Computed values

C [Fd-3m], aluminum interstitial defect (Al_{i}) by G0W0@r²SCAN + r²SCAN relaxation energies (remark: a lower state may be missing; an unsure finite-size correction; the host's gap may be too narrow; not converged with the cell's size; not checked against measurements) => (3+/2+) defect level above the top of the valence band 1.05 eV, (2+/+) defect level above the top of the valence band 1.80 eV
Si28B24N54C8H10 model of amorphous SiBCN with 8 at.% hydrogen, reaction Si-C + NH3 → Si-NH2 + H-C of one molecule with one Si-C bond, a single 1.93 Å bond, picked for its low TS energy, between the attacked Si (bound to 3 N, 1 C) and the leaving C (bound to 2 B, 2 Si, angles to the bond 95°, 112°, 129°) by r²SCAN+rVV10 (remark: this method missed its lab check on reaction energies; the glass is a bond-switching model; this glass's gap and easiest reactions may be those of defects) => G(products) − G(reactants) at 25 °C with each gas at 1 bar -0.01 eV, G(products) − G(reactants) at 400 °C with each gas at 1 bar 0.63 eV, G(products) − G(reactants) at 900 °C with each gas at 1 bar 1.45 eV
junction of (111)-oriented fcc copper with (001)-oriented C49-phase ZrSi2, layers listed bottom to top, 19:4 commensurate supercell, up to 2.4% strain, close-packed directions misaligned by 1° between successive crystals by DFT (r2SCAN) (remark: an idealized interface) => areal Bader charge density of the bottom Cu -1.8 e/nm², net Bader charge per area of the upper ZrSi2 1.8 e/nm²
AlBr3* ⟶ AlBr2* + Br* at the Al-terminated (110) facet of γ-phase TiAl by rev-vdW-DF2 (remark: this method puts whole depositions too far uphill) => reaction energy with each species adsorbed separately 0.03 eV
SiOCH model surface of methylated a-SiO2 (2.8 Si-CH3/nm², 1.4 OH/nm²), reaction O-[C4H12NSi]* + RuCp2 → O-Ru(C5H5)* + [C4H12NSi]C5H5 (RuCp2 = bis(cyclopentadienyl)ruthenium) at a full inhibitor layer of bis(dimethylamino)dimethylsilane (bound by SiMe2(NMe2)2 + H* → SiC4H12N* + C2H7N; 0.7 per nm²), A = 1.45 nm² per cell by r²SCAN+rVV10 (remark: not checked against measurements; a higher saddle may lie on the way; one patch of a glass that a learned potential made; the slab may have a lower form) => apparent barrier (transition state vs. separated reactants) 3.00 eV, barrier height measured from the adsorbed state 3.62 eV
MgO, boron-hydrogen pair (B_{Mg}–H_{i}), charge +2, Cs symmetry, local vibrational mode: the 3rd highest of 7 by RPBE at r²SCAN's lattice (remark: its lab check passed, but had no case like this) => harmonic wavenumber 1133 cm-1
Si, scandium at a substitutional site (Sc_{Si}), overall spin moment 0 μB when the defect charge is +1, 1 μB when it is 0, metastable arrangement when it is +1 by HISS (remark: such values missed their lab check) => vertical luminescence energy for conduction-band electron capture, initial defect charge +1 1.16 eV, vertical optical transition energy for hole ionization at q = +1 0.26 eV
a-InGaZnO (In:Ga:Zn = 1:3:2), O atom (bonded to 1 In and 2 Ga; 3.37 Å from the defect) at interstitial H (charge -1; as a hydroxyl; nearest metals Zn at 2.5 Å, In at 2.7 Å, Ga at 2.8 Å, In at 2.8 Å and In at 3.0 Å) by DFT (r2SCAN) (remark: such values missed their lab check; a learned potential made the glass; metals trap two of the electrons, and in HSE06 such forms are almost never as stable as charge +1; includes a lasting rearrangement of the glass) => ¹⁷O QCC (C_Q) 4.97 MHz, quadrupolar asymmetry parameter ηQ 0.15
O adatom overlayer on Co/Si-terminated CoSi2(110), in-plane cell area 1.21 nm² by r²SCAN+rVV10//rev-vdW-DF2 (remark: not checked against measurements; the surface itself rearranges; at best metastable in rev-vdW-DF2; the program warned about an electronic state; may be far too high, as forms that rebuild the surface were set aside) => E_form per adsorbate (mean, 19.8 nm⁻², O2(g) reference) -3.43 eV
single NO molecule on a free-standing nanoporous h-BN monolayer (one N and its three nearest neighbours removed, 6 pore-edge atoms substituted by O) by rev-vdW-DF2 on r²SCAN+rVV10 geometries (remark: r2SCAN+rVV10 missed its lab check on the few such cases measured; partly strain, at r2SCAN+rVV10's lattice constant) => ETS − E_sheet − E_gas for permeation 0.59 eV
CoBe12 [I4/mmm], r2SCAN structure by LAK => (ρ₀λ)_a, constant mean free path 20.9 ×10⁻¹⁶ Ω m², ρ₀λ product along c (constant mean free path approximation) 18.6 ×10⁻¹⁶ Ω m², product of bulk resistivity and electron mean free path ρ0λ (constant λ, conductivity averaged over directions) 20.1 ×10⁻¹⁶ Ω m²
N vacancy near the Si3N4/polar-Al0.25Ga0.75N interfaces, 1.4 Å into the Al0.25Ga0.75N from interface 1, the metal face, (0001), of Al0.25Ga0.75N against Si3N4, total charge +1, reaction: the N vacancy + H2 → 2 H on its cations by hybrid DFT (HSE06) (remark: one path at one site in one model; the start is hardly a minimum; not checked against measurements) => Ea (forward) 0.01 eV, energy difference between final and initial states, E_f − Ei -1.87 eV
baddeleyite (ZrO2), phosphorus-on-zirconium substitution (P_{Zr}) by DD-RSH-CAM (remark: this method missed its lab check) => (+/-) defect level above the top of the valence band 4.04 eV, (+/-) defect level below the bottom of the conduction band 2.25 eV
decomposition IrF3* → IrF2* + F* over Si-terminated IrSi(011), indexed with b < a < c by rev-vdW-DF2 (remark: further bonds break past the saddle) => Ir–F distance in the transition state, breaking bond 2.24 Å, absolute value of the transition-state imaginary frequency, frozen slab 239 cm-1, net QTAIM charge on the adsorbate in the transition state -1.68 e, ΔE_ZPE‡ for the forward reaction -0.03 eV
gas-phase dissociative ionization e⁻ + InMe(iBu) → In(iBu)⁺ + CH3 + 2 e⁻ by CCSD(T)//ωB97X-D3(BJ) (remark: not checked against measurements) => 0 K thermochemical limit for the reaction 7.98 eV
a-Al2O3 with an OH site density of 7.2 sites/nm², reaction O-H* + MoCp2H2 → O-MoH2(C5H5)* + CpH (MoCp2H2 = bis(cyclopentadienyl)dihydridomolybdenum) at a full inhibitor layer of bis(dimethylamino)dimethylsilane (bound by SiMe2(NMe2)2 + H* → SiC4H12N* + C2H7N; 1.8 per nm²), less one molecule per cell,, lateral cell area 1.11 nm², under 10 Pa of gas by transition-state theory on ωB97M-V//r²SCAN+rVV10 (remark: not checked against measurements; one patch of a glass that a learned potential made; the slab has a lower form; with estimated vibrations) => log₁₀ of the net reaction rate per surface site (s⁻¹) at 150 °C, side reactions ignored -17.2, log₁₀ of the net reaction rate per surface site (s⁻¹) at 250 °C, side reactions ignored -13.7, log₁₀ of the net reaction rate per surface site (s⁻¹) at 350 °C, side reactions ignored -11.7
amorphous In-Ga-Zn oxide (In:Ga:Zn = 10:1:1), O atom (bonded to 3 In; 3.83 Å from the defect) at an O vacancy holding two H (charge 0; as two H on metals; the missing O was bonded to 3 In; nearest metals In at 1.7 Å, In at 2.3 Å, In at 2.3 Å, In at 3.1 Å and In at 3.6 Å) by DFT (r2SCAN) (remark: not checked against measurements; a learned potential made the glass; with the core hole its sign may differ) => O 1s binding energy shift without final-state effects, relative to the O average in the defect-free film 0.11 eV, initial-state ΔBE(O 1s) vs. the same atom without the defect 0.23 eV
gas-phase dissociative ionization e⁻ + GeCl3(acac) → GeCl2(acac)⁺ + Cl + 2 e⁻, acac: acetylacetonato by r²SCAN-D4//ωB97X-D3(BJ) (remark: not checked against measurements) => 0 K thermochemical limit for the reaction 9.40 eV
aqueous-phase [Mn(NH3)4(H2O)2]3+, octahedral, S = 2 by ωB97M-V/SMD//B3LYP-D4 with no outer waters => Mn-NH3 bond order (Wiberg) 0.38, Wiberg bond index (WBI) of the Mn–water bond 0.16
InGaZnO4 [P2/m], Zn on Ga's site, with its cations ordered, in its lowest form at each charge by hybrid DFT (HSE06) (remark: the supercell may bias an open shell's anisotropy; not checked against measurements) => lowest principal value of the force dipole tensor at defect charge q = 0 (positive when it dilates the crystal) 2.8 eV, second-largest principal component of the elastic dipole tensor for charge state 0 (positive if the defect expands the lattice) 4.2 eV, P1 in the 0 charge state (elastic dipole principal values ordered P1 ≥ P2 ≥ P3, positive for dilatation of the crystal) 5.6 eV
Li2Ga [Cmcm], after r2SCAN structural relaxation, unit cell with c < a < b by PBEsol + Boltzmann transport with a constant relaxation time (remark: the same calculation in r2SCAN missed its lab check on Hall coefficients for a constant mean free path; a component's sign depends on the scattering that is assumed) => ordinary RH at 295 K (H ∥ a, low-field limit, negative if electron-like) 1.47 ×10⁻¹⁰ m³/C, ordinary Hall coefficient R0 at 295 K in a weak field parallel to b (negative for electron-like carriers) 0.414 ×10⁻¹⁰ m³/C, low-field ordinary RH (295 K, H ∥ c) 0.216 ×10⁻¹⁰ m³/C, ordinary ⟨RH⟩ (295 K, B → 0, orientation average) 0.701 ×10⁻¹⁰ m³/C
*CH2CNHCH2 → *CH2CNHCH + *H over Co(0001) by harmonic transition-state theory on RPBE//rev-vdW-DF2 => log10 of the forward rate constant in s⁻¹ at 200 °C 9.3, log10 of the forward rate constant in s⁻¹ at 300 °C 10.0, log10 of the forward rate constant in s⁻¹ at 400 °C 10.5, log10 of the reverse reaction rate per site in s⁻¹ at unit coverages and 300 °C 8.6
aqueous H2O2 + Sb(OH)2(OSb(OH)2) reaction that gives Sb(OH)2(OOH) + Sb(OH)3, undissociated solutes at 1 mol L⁻¹ in pure water, no explicit solvent molecules by ωB97M-V/SMD//B3LYP-D4 (remark: checked against only a few measurements) => Gibbs free energy of reaction at 25 °C 5.0 kJ mol⁻¹, ΔE_elec of reaction 26.0 kJ mol⁻¹
antiparallel bilayer of GaSe-type AlS on H-MoTe2 in AbA CbbC stacking, anion positions in capital letters, lowest plane first, strained to remove the lattice mismatch by optB86b-vdW (remark: not checked against measurements) => vacuum-aligned VBM (upper-side vacuum) -4.984 eV, CBM energy referenced to the top-surface vacuum level -4.294 eV
Al5Mo [R-3c], molybdenum self-interstitial (Mo_{i}) by RPBE + transition-state theory with r²SCAN vibrations (remark: the same calculation in r2SCAN missed its lab check on diffusion in compounds; its lowest form is Mo on Al's site plus Al interstitial; a lower path may exist) => lg D of the defect itself, ⊥ c, 300 °C, D in cm² s⁻¹ -8.0
NiSi2 [Fm-3m], (311) slab, outer planes as cut: Si/Ni/Si/Si at depths of 0.0/0.4/0.8/1.6 Å by optB88-vdW//rev-vdW-DF2 (remark: not checked against measurements) => E_vac − EF 5.05 eV [experiment: NiSi2 (Fm-3m): work function 5.03 eV]
step from cyclo[C(CH2CH3)(O)CHCCHCH]* and O* (initial state) to cyclo[C(CH2CH3)(O)CCCHCH]* and OH* (final state) on the Rh(211) facet by harmonic transition-state theory on r²SCAN+rVV10//rev-vdW-DF2 (remark: the same calculation in rev-vdW-DF2 missed its lab check on barriers; the slab's lower magnetic state isn't used) => log10 k_fwd (s⁻¹ per site, unit coverages) at 200 °C 3.4, log10 k_fwd (s⁻¹ per site, unit coverages) at 300 °C 5.1, log10 k_fwd (s⁻¹ per site, unit coverages) at 400 °C 6.3, log10 of the reverse reaction rate per site in s⁻¹ at unit coverages and 300 °C 1.1
t-HfO2 (100) slab in vacuum (P42/nmc, 8 cation layers), 3 adsorbed HCl per face per 37 Å² surface unit cell, indices based on a 3.6 × 3.6 × 5.2 Å unit cell by r²SCAN+rVV10 (remark: not checked against measurements) => average charge from Bader analysis for surface OH3 not attached to any cation 0.74 e
Ir_i in a-SiN:H ([H] = 20 at.%), charge q = +2, EF − E_VBM = Eg/2, mean of the per-cell minimum-energy sites by DFT (r2SCAN) (remark: not checked against measurements; the glass is a bond-switching model; charge or spin leaves the guest in some cells; the glass settled further in some cells) => E_sol (ref. bulk Ir) 4.26 eV, dissolution energy with respect to a free Ir atom -2.84 eV
a-InGaZnO (In:Ga:Zn = 3:1:1), O atom (bonded to 1 In, 1 Ga and 1 Zn; to 2 In and 2 Zn without the defect; 3.49 Å from the defect) at interstitial H (charge -1; as a hydroxyl; nearest metals Zn at 2.5 Å, Ga at 2.5 Å, Zn at 2.5 Å, In at 2.6 Å and In at 2.8 Å) by HSE06 on r²SCAN geometries (remark: such values missed their lab check; a learned potential made the glass; it may ionize in a larger cell; metals trap two of the electrons, and in HSE06 such forms are almost never as stable as charge +1; includes a lasting rearrangement of the glass) => ¹⁷O QCC (C_Q) 4.69 MHz
the gas-phase dissociative electron attachment e⁻ + Rh(SiH3)(CO)3 → Rh(CO)3⁻ + SiH3 by r²SCAN-D4//ωB97X-D3(BJ) (remark: not checked against measurements) => 0 K thermochemical limit for the reaction 0.18 eV
(Y, Ta)-codoped t-Hf0.5Zr0.5O2 (P42/nmc) with dopants on 6.25% and 6.25% of cation sites, respectively, 0% biaxial strain relative to the polar phase's (001) plane, lowest-energy orientation for this phase, one Hf14Zr14Y2Ta2O64 SQS cell by DFT-PBEsol (remark: not checked against measurements) => short lattice constant of the pseudocubic cell 5.044 Å, intermediate pseudocubic lattice parameter 5.068 Å, max(apc, bpc, cpc) 5.247 Å